Compound & Space group & Case & Theory & Remark & Result \\
\hline
SiO$_{2}$(101) (α-cristobalite, 4.9 F nm⁻²) & - & Ta atom (bonded to 5 Cl, and to F of the surface) of intact adsorbed TaCl5, adsorbed at a surface density of 0.61 × 10¹⁴ per cm² & r²SCAN ΔSCF on r²SCAN+rVV10 geometries & not checked against measurements; less sure for a transition metal in a compound & Ta 4f7/2 core-level shift with respect to Ta bound to 5 Cl atoms in gaseous TaCl$_{5}$ -0.53 eV; initial-state contribution to the Ta 4f7/2 core-level shift relative to Ta bonded to 5 Cl in gas-phase TaCl$_{5}$ 0.09 eV; final-state component ΔE$_{final}$ of the Ta 4f7/2 shift from Ta bonded to 5 Cl in TaCl$_{5}$ gas -0.62 eV \\
diffusion of the interstitial C in bulk NiSi2 & - & - & r²SCAN & this method missed its lab check & migration barrier E$_{m}$ 0.57 eV \\
Ni2Al3 & P-3m1 & free-standing 1.06 nm diameter [0001] nanowire, 32 atoms per repeat, as Al19Ni13 & r²SCAN & - & g(E$_{F}$), electronic density of states per atom at the Fermi level 0.615 states/(eV atom) \\
reaction AlI* → Al* + I* on Al/Cu-terminated θ-CuAl2(101) & - & - & harmonic transition-state theory on rev-vdW-DF2 & this method missed its lab check on barriers & log10 k$_{fwd}$ (s⁻¹) at 200 °C 10.0; log10 k$_{fwd}$ (s⁻¹) at 300 °C 10.4; log10 k$_{fwd}$ (s⁻¹) at 400 °C 10.6; base-10 logarithm of the per-site reverse rate constant in s⁻¹ at 300 °C and unit coverages 8.8; log10 of the reactive sticking coefficient at 300 °C 0.0 \\
adsorbate-free Si(111) (2×2) surface with adatoms and rest atoms & - & N atom (bonded to 2 H and C) of intact adsorbed aniline, adsorbed at a surface density of 0.65 × 10¹⁴ per cm² & r²SCAN ΔSCF on r²SCAN+rVV10 geometries & not checked against measurements; the real surface's full reconstruction is left out & shift in nitrogen 1s binding energy from that of nitrogen bonded to 2 H and C in gaseous aniline -1.07 eV; initial-state part of the N 1s shift (relative to N bonded to 2 H and C in gaseous aniline) 0.64 eV; final-state (screening) part of the N 1s shift (relative to N bonded to 2 H and C in gaseous aniline) -1.71 eV \\
amorphous indium zinc oxide with an atomic In:Zn ratio of 5:1 & - & O atom (bonded to 3 In and 1 Zn; 3.52 Å from the defect) at an O vacancy (charge +2; the missing O was bonded to 3 In and 1 Zn; nearest metals Zn at 2.1 Å, In at 2.4 Å, In at 2.5 Å, In at 2.6 Å and In at 3.1 Å) & r²SCAN & not checked against measurements; a learned potential made the glass; without the cell's charged background, about 0.2 eV higher per unit of positive charge; with the core hole its sign may differ & O 1s binding energy shift without final-state effects, relative to the O average in the defect-free film -0.17 eV; O 1s binding energy shift in the initial-state approximation, relative to the same atom without the defect -0.02 eV \\
TiO$_{2}$(001) (anatase, initially bare) after HF adsorption to a surface coverage of 5.5 per square nanometer & - & A = 1.28 nm² per surface cell & r²SCAN+rVV10 & a rebuilt layer, which a real surface needn't reach; from a provisional projection; the starting surface has a lower form & bond-averaged F-Ti ICOHP for added F atoms with Ti coordination number 1 -5.16 eV; average covalent bond order ICOBI between F and Ti for newly added F bonded to 1 Ti 0.72 \\
dissociation of adsorbed H$_{2}$ into 2 adsorbed H on Ir(211) precovered with 2.2 MeCp per nm² & - & lateral cell area: 1.82 nm² & rev-vdW-DF2 & this method missed its lab check on clean surfaces' barriers; it may split as it lands; the barrier may be too high, as the path starts above the reactants' lowest state; the saddle is mainly another motion than the bond's breaking & forward barrier E$_{a}$,fwd, referenced to the adsorbed reactant 0.51 eV \\
freestanding ZrO$_{2}$ membrane with ($\bar{1}$11) faces and 6 cation layers, derived from the monoclinic P21/c polymorph & - & bare, doped with 1 Al for Zr and 1 interstitial H per 44 Å² cell, dopants in the middle layers & r²SCAN+rVV10 & not checked against measurements & average bond-vector distortion on doping, cation layer 1 from the surface, two-face average 0.06 angstrom; average bond-vector distortion on doping, cation layer 2 from the surface, two-face average 0.07 angstrom; average bond-vector distortion on doping, cation layer 3 from the surface, two-face average 0.17 angstrom \\
SiH$_{2}$I$_{2}$(ads) → SiHI$_{2}$(ads) + H(ads) on Ni-terminated δ-Ni$_{2}$Si(100) (axes b < a < c), Si-precovered at 13.4 nm⁻² & - & lateral cell area: 1.05 nm² & RPBE//rev-vdW-DF2 & the surface itself rearranges; the reactant is unbound in this method, so this means little & forward barrier E$_{a}$,fwd, referenced to the adsorbed reactant 0.46 eV \\
tetragonal WSi$_{2}$ (tungsten disilicide) & I4/mmm, no. 139 & germanium on the silicon site & RPBE on r²SCAN geometries & not checked against measurements; may not be converged with the cell's size & defect formation energy of dissolved Ge, chemical potentials fixed by bulk Ge and bulk Si 0.79 eV \\
gaseous SiF3(Me-amd) & - & name: (N,N'-dimethylacetamidinato)trifluorosilane & binary-encounter-Bethe (BEB) theory on G0W0 levels//ωB97X-D3(BJ) & not checked against measurements & electron-impact ionization rate constant (Maxwellian EEDF, T$_{e}$ = 2 eV) 2.6e-16 m³/s; electron-impact ionization rate constant (Maxwellian EEDF, T$_{e}$ = 3 eV) 2.3e-15 m³/s; electron-impact ionization rate constant (Maxwellian EEDF, T$_{e}$ = 5 eV) 1.8e-14 m³/s; electron-impact ionization rate constant (Maxwellian EEDF, T$_{e}$ = 10 eV) 1.1e-13 m³/s \\
SiO2 on Si(110) & - & O atom (bonded to 2 Si at 1.61 to 1.64 Å with an angle of 149°; 2.4 Å from the defect's centre; 0.4 Å into the amorphous SiO2 from the interface) at interstitial H (charge +1; 0.6 Å into the Si from the interface) in a stack & r²SCAN ΔSCF on HSE06 geometries & atoms' shifts narrowly missed their lab check; one small model of the interface & O 1s CLS vs. mean BE inside defect-free a-SiO$_{2}$ -0.18 eV \\
monoclinic InGaZnO$_{4}$ (IGZO) & P2/m, no. 10 & complex of nitrogen on the oxygen site and tin on the gallium site, with an ordered cation distribution, O site with local environment 2 Ga + 2 Zn, mean neighbour distance 2.03 Å, net spin moment 1 μB when the charge is +1 and 0 μB when it is 0, in a metastable geometry when it is 0 & HISS + one-dimensional multiphonon theory with HSE06 coupling & other routes probably dominate; depends on where the coupling is taken; such values missed their lab check badly, and real capture can be far faster & direct multiphonon-emission cross section for conduction-band electron capture at 300 K, q = +1 6.7e-16 cm² \\
silyl-transfer reaction MoOF$_{4}$ + SiHCl$_{3}$ → MoO(SiCl$_{3}$)F$_{3}$ + HF in the gas phase & - & - & transition-state theory with Eckart tunneling on PW6B95-D3(BJ)//ωB97X-D3(BJ) (ωB97X-V for some structures) & not checked against measurements & log10 k$_{HPL}$ at 100 °C (k in cm³/molecule/s) -41.4; log10 k$_{HPL}$ at 200 °C (k in cm³/molecule/s) -35.8; log10 k$_{HPL}$ at 300 °C (k in cm³/molecule/s) -32.1; log10 k$_{HPL}$ at 400 °C (k in cm³/molecule/s) -29.4 \\
H-terminated Ge(100)-(2×1) (one H per dimer atom) & - & band of the symmetric Hf-N stretch of N bonded to two C and Hf (mixed with the rock of CH3 bonded to N; symmetric N-C stretch of CH3 bonded to N; one mode per cell) at the reacting site after the step Ge-H* + Hf(NMe2)4 → Ge-Hf(NMe2)3* + HNMe2, A$_{cell}$ = 1.3 nm² & r²SCAN+rVV10 & not checked against measurements; the product may have lower forms & IR band intensity per simulation cell (electric field along the surface normal) 2.6 km/mol \\
CoSi2 & Fm-3m & antisite disorder, long-range order parameter 0.89, where 1 is ordered and 0 random, begun with parallel moments, atoms at rest, averaged over directions, two spin channels in parallel & PBEsol + Kubo-Greenwood & not checked against measurements; spin mixing could raise it & residual (zero-temperature) resistivity 88.6 micro-ohm cm \\
CF$_{4}$ + bare TiN(111) (Ti-terminated) system & - & not dissociated, surface concentration 1.08E14 cm-2 & r²SCAN+rVV10 & the slab's magnetism is unchecked; the slab's magnetism is probably much exaggerated & d$_{min}$(F_ads···Ti_surf), nonbonded 3.56 angstrom; largest C-F bond length change, adsorbed minus free molecule -0.003 angstrom \\
ordered Hf$_{0.5}$Zr$_{0.5}$O$_{2}$ & Pc, no. 7 & complex of yttrium on the zirconium site and the oxygen vacancy, O site, 1 Hf + 2 Zr neighbours at a mean 2.11 Å, net moment 1 μB at charge -2 and 0 μB at charge -3 & r²SCAN & one charge is never the lowest (negative U); the pair isn't bound at some charges; such energies were too low in their lab check & E$_{abs}$ for electron photoemission to the conduction band from q = -3 (vertical) 0.88 eV \\
amorphous indium gallium oxide with an atomic In:Ga ratio of 1:2 & - & In atom (with a share of the trapped electrons; neighbours O at 2.13, 2.15, 2.16 and 2.18 Å; nearest metal Ga at 2.55 Å; 2.09 Å from the defect) at an O vacancy (charge 0; the missing O was bonded to 2 In and 1 Ga; nearest metals Ga at 1.4 Å, In at 2.1 Å, In at 2.5 Å, Ga at 2.9 Å and Ga at 3.3 Å) & r²SCAN & a learned potential made the glass & change in atomic-sphere s occupancy Δn$_{s}$ (same atom, with the defect minus without) 0.13 \\
clean Pd(111) surface & - & W atom (in F5W; bonded to 5 F, and to 3 Pd of the surface) of the adsorbed product of the step WF6 → WF5* + F*, adsorbed at a surface density of 0.95 × 10¹⁴ per cm² & PBEsol ΔSCF on r²SCAN+rVV10 geometries & not checked against measurements; the product may have lower forms; less sure for a transition metal in a compound & work-function-corrected W 4f7/2 binding energy shift vs. W with 6 bonded F neighbours in WF$_{6}$ vapour (Φ of the adsorbate-free surface added) -5.71 eV \\
gaseous MoF5 & - & name: molybdenum pentafluoride & binary-encounter-Bethe (BEB) theory on G0W0 levels//ωB97X-D3(BJ) & not checked against measurements & total electron-impact ionization cross section at 12 eV 0.0444 Å²; total electron-impact ionization cross section at 15 eV 0.139 Å²; total electron-impact ionization cross section at 20 eV 1.40 Å²; total electron-impact ionization cross section at 30 eV 4.40 Å²; total electron-impact ionization cross section at 50 eV 7.64 Å²; total electron-impact ionization cross section at 70 eV 9.12 Å² \\
monoclinic zirconia & - & complex of gallium on the zirconium site and hafnium on the zirconium site, charge 0, spin 1/2, about C1 symmetry, nucleus: Zr with 7 O at 2.05 to 2.29 Å, 2.29 Å from the atom with the most spin & PBEsol on HSE06 geometries & a lower, rearranged state exists; the isotropic part lacks core polarization & Zr-91 spin-dipolar hyperfine constant A$_{dip}$ (A∥ = A$_{iso}$ + 2A_dip) 0.41 MHz \\
wurtzite ZnO & P63mc & Li on Zn's site next to Li on Zn's site, charge -1, spin 1/2, about C1 symmetry & DD-PBE0 on HSE06 geometries & - & sum of Li atomic spin populations 0.01 electrons; sum of O atomic spin populations 0.98 electrons; sum of Zn atomic spin populations 0.02 electrons \\